Calculated properties

EuLi2GeS4 in I-42m | optB86b-vdW | spin moment at the Eu site 6.79 μ_B
monazite-type europium(III) phosphate | RPBE | spin moment at the Eu site 6.14 μ_B
IrEuGe3 in I4mm | HSE | spin moment at the Eu site 6.89 μ_B
EuLiPSe4 in Ama2 | RPBE (remark: it relaxed far from the starting structure) | spin moment at the Eu site 6.81 μ_B
EuF3 in Pnma | PBE0 | spin moment at the Eu site 5.89 μ_B
EuK2SiSe5 in P21/c | HSE | spin moment at the Eu site 6.93 μ_B
ZnEuGeS4 in Fddd | r2SCAN0 | spin moment at the Eu site 6.95 μ_B
Ir2EuSi2 in I4/mmm | vdW-DF-cx | spin moment at the Eu site 6.58 μ_B
Pd2EuSi2 in I4/mmm | GGA-PBEsol | spin moment at the Eu site 6.60 μ_B
cubic ETO | LDA | spin moment at the Eu site 6.58 μ_B
Eu in Im-3m | r2SCAN+rVV10 | spin moment at the Eu site 7.27 μ_B [experiment: Eu (bcc, Im-3m): ordered moment = 5.9 μB (for Eu, neutron diffraction)]
EuKGeS4 in P21 | LAK | spin moment at the Eu site 6.39 μ_B
europium manganite in Pnma | r2SCAN+rVV10 | spin moment at the Eu site 6.27 μ_B | spin moment at the Mn site 3.02 μ_B
europium hexaboride in Pm-3m | HSE | spin moment at the Eu site 6.87 μ_B
europium vanadate in I41/amd | HSEsol | spin moment at the Eu site 5.89 μ_B
Cd2EuP2 in P-3m1 | PBE+D3 | spin moment at the Eu site 6.74 μ_B